near-interface V_Si at SiO2/4H-SiC(1-100), 4-fold C-coordinated site in 4H-SiC, 3.8 Å away from interface 2 / HISS (remark: one site in one model; the same calculation in HSE06 missed its lab check) / thermodynamic transition level ε(-2/-3) relative to the 4H-SiC valence band maximum 3.28 eV
oxidation of the Ge–Ge bond in the Ge model cluster Ge(GeH3)3-GeH3 by aqueous H2O2, oxidation in a single elementary step, 1 molar etchant, 3 more waters included explicitly / ωB97M-V/SMD//B3LYP-D4 (remark: this method missed its lab check; the change with temperature is unreliable; ωB97M-V's barriers for Ge and SiGe are far above those from measured etch rates) / log10 k (Eyring, per bond, k in s⁻¹, 80 °C, 1 M etchant) -14.5
the reaction SiH3CH3* → SiH2CH3* + H* on Si-terminated tetragonal WSi2(112) precovered with 4.0 N(CH3)2 per nm², 1.24 nm² cell / rev-vdW-DF2 / TS Si···H distance (bond cleavage) 1.89 Å / ν_imag of the transition state (magnitude, slab frozen) 75 cm^-1 / Q_ads^TS (Bader, net) -0.36 e / change in forward activation energy on including zero-point energy -0.04 eV
H-covered 4H-SiC(000-1), reaction Cl(g) + H* → HCl(g) (abstraction by a radical) at a surface C atom, 0.98 nm² cell / rev-vdW-DF2//r2SCAN+rVV10 (remark: not checked against measurements) / ΔE from infinitely separated reactants to infinitely separated products -0.19 eV